{"compound": "oxygen vacancy with added NH near the interface of monoclinic HfO₂(001) on amorphous SiO₂", "system": "within non-crystalline SiO₂, 2.0 Å from interface no. 1", "method": "hybrid DFT (HSE06)", "remark": "one site in one model; not checked against measurements", "passivation reaction energy (negative if exothermic) exchanging atoms with N2 molecules and H2 molecules (Fermi level at mid-gap of monoclinic HfO2) [eV]": -0.34, "passivation reaction energy (negative if exothermic) from NH3, releasing H2 (Fermi level at mid-gap of monoclinic HfO2) [eV]": 0.78}
{"compound": "Ge dangling bond (backed by three O) with added NH2 near the interface of GeO2 on Ge(001)", "system": "within non-crystalline GeO₂, 3.6 Å from interface no. 2", "method": "HISS", "remark": "one site in one model; a nearby site is lower; a lower state of another sort isn't counted; the site was built around H, so may be tight; a lower structure may be missing; not checked against measurements", "passivation reaction energy (negative = exothermic) with N₂ and H₂ molecules as reservoirs, EF at mid-gap of Ge [eV]": -2.40, "passivation reaction energy ΔEr (products minus reactants, NH₃ source, 1/2 H₂ by-product, EF at mid-gap of Ge) [eV]": -1.17}
{"compound": "Si dangling bond (backed by two O and one Si) with added NH2 near the interface of SiO2 on Si(001) (model 2)", "system": "within non-crystalline SiO₂, 0.9 Å from interface no. 1", "method": "hybrid DFT (HSE06)", "remark": "one site in one model; the defect moves or rebonds away from this site; the site was built around H, so may be tight; a lower structure may be missing; its depth differs with its charge; not checked against measurements", "passivation reaction energy (negative = exothermic) with N₂ and H₂ molecules as reservoirs, EF at mid-gap of Si [eV]": -1.65, "passivation reaction energy ΔEr (products minus reactants, NH₃ source, 1/2 H₂ by-product, EF at mid-gap of Si) [eV]": -0.54}
{"compound": "near-interface O vacancy with added NH, for a-La₂O₃ on a-SiO₂", "system": "within non-crystalline La₂O₃, 1.8 Å from interface no. 1", "method": "HISS", "remark": "one site in one model; the defect moves or rebonds away from this site; a lower structure may be missing; the passivant doesn't stay bonded at the defect; includes a wider rearrangement of the stack; an unsure charge correction; not checked against measurements", "passivation energy relative to N₂ and H₂ molecular reservoirs (negative = exothermic), EF at midgap of amorphous La₂O₃ [eV]": 0.75, "passivation energy by reaction with NH₃ and release of H₂, negative if exothermic, Fermi level at midgap of amorphous La₂O₃ [eV]": 1.98}
{"compound": "N3≡Si• + NH₂ near the polar-face Si₃N₄/Al₀.₂₅Ga₀.₇₅N interface", "system": "1.0 Å into amorphous Si₃N₄ from interface 2 (N face, (0001̄), of Al₀.₂₅Ga₀.₇₅N)", "method": "hybrid DFT (HSE06)", "remark": "one site in one model; the site was built around H, so may be tight; a lower structure may be missing; not checked against measurements", "E_pass with N₂ and H₂ molecules, EF at midgap of Al₀.₂₅Ga₀.₇₅N, negative means exothermic [eV]": -1.39, "passivation energy using NH₃, liberating 1/2 H₂, negative when exothermic, with EF at gap centre of Al₀.₂₅Ga₀.₇₅N [eV]": -0.28}